{"compound": "cubic SrCl₂(111)/cubic CdS(111)A heterostructure", "method": "r2SCAN+rVV10 with HSE06 band edges", "valence offset (film less substrate) [eV]": -1.57, "conduction offset (film less substrate) [eV]": 2.97}
{"compound": "P42/mnm MgF2(101) on R3m InGaZnO4(11-20)", "method": "r2SCAN+rVV10 with HSE06 band edges", "valence offset (film less substrate) [eV]": -3.25, "conduction offset (film less substrate) [eV]": 3.40}
{"compound": "cubic ThO₂(110)/tetragonal BaTiO₃(110) heterostructure", "method": "r2SCAN+rVV10 with HSE06 band edges", "valence offset (film less substrate) [eV]": -0.0209, "conduction offset (film less substrate) [eV]": 2.73}
{"compound": "rhombohedral AlF₃(011̄2)/monoclinic SrGeO₃(101̄) heterostructure", "method": "r2SCAN+rVV10 with HSE06 band edges", "valence offset (film less substrate) [eV]": -3.03, "conduction offset (film less substrate) [eV]": 2.45}
{"compound": "F-43m GaP(110) on Fd-3m Si(110)", "lab value": "the interface of Si with GaP: valence band offset 0.8 eV (Si's edge is the higher, photoemission), conduction band offset 0.33 eV (in size, (110) face, amorphous or crystalline Si on GaP(110), photoemission)", "method": "r2SCAN+rVV10 with HSE06 band edges", "valence offset (film less substrate) [eV]": -0.386, "conduction offset (film less substrate) [eV]": 0.711}
{"compound": "F-43m ZnS(111)A on R-3m NaHoS2(0001), fit 3", "method": "r2SCAN+rVV10 with HSE06 band edges", "remark": "4f levels left out", "valence offset (film less substrate) [eV]": 0.660, "conduction offset (film less substrate) [eV]": 0.954}
{"compound": "Fm-3m NaBr(100) on I-42d MgSiAs2(001)", "method": "r2SCAN+rVV10 with HSE06 band edges", "valence offset (film less substrate) [eV]": -3.02, "conduction offset (film less substrate) [eV]": 0.565}
{"compound": "B1 LiF(100)/monoclinic ZrSe₃(001) heterostructure", "method": "r2SCAN+rVV10 with HSE06 band edges", "valence offset (film less substrate) [eV]": -3.51, "conduction offset (film less substrate) [eV]": 7.40}
{"compound": "cubic ZnSe(100)/hexagonal ZnS(101̄0) heterostructure", "method": "r2SCAN+rVV10 with HSE06 band edges", "valence offset (film less substrate) [eV]": 0.819, "conduction offset (film less substrate) [eV]": -0.281}
{"compound": "B1 MgO(100)/tetragonal Sr₄P₂O(101) heterostructure, fit 2", "method": "r2SCAN+rVV10 with HSE06 band edges", "valence offset (film less substrate) [eV]": -2.82, "conduction offset (film less substrate) [eV]": 1.96}
{"compound": "tetragonal MgF₂(100)/bixbyite Gd₂O₃(110) heterostructure", "method": "r2SCAN+rVV10 with HSE06 band edges", "remark": "4f levels left out", "valence offset (film less substrate) [eV]": -3.67, "conduction offset (film less substrate) [eV]": 0.571}
{"compound": "zinc-blende BN(110)/antiferroelectric PbZrO₃(100) heterostructure", "method": "r2SCAN+rVV10 with HSE06 band edges", "valence offset (film less substrate) [eV]": -1.68, "conduction offset (film less substrate) [eV]": 0.580}
{"compound": "Fm-3m KF(100) on Pnma NdBO3(100)", "method": "r2SCAN+rVV10 with HSE06 band edges", "remark": "4f levels left out", "valence offset (film less substrate) [eV]": -2.73, "conduction offset (film less substrate) [eV]": -0.756}
{"compound": "SiO₂(001) [P4₁2₁2]/monoclinic ScTaO₄(110) heterostructure, fit 2", "method": "r2SCAN+rVV10 with HSE06 band edges", "valence offset (film less substrate) [eV]": -0.659, "conduction offset (film less substrate) [eV]": 1.10}
{"compound": "Pbca HfO2(010) on P3221 SiO2(10-10)", "method": "r2SCAN+rVV10 with HSE06 band edges", "valence offset (film less substrate) [eV]": 0.515, "conduction offset (film less substrate) [eV]": -1.34}
{"compound": "R-3m NaRhO2(0001) on P-3m1 HfSe2(0001)", "method": "r2SCAN+rVV10 with HSE06 band edges", "valence offset (film less substrate) [eV]": -0.310, "conduction offset (film less substrate) [eV]": 1.94}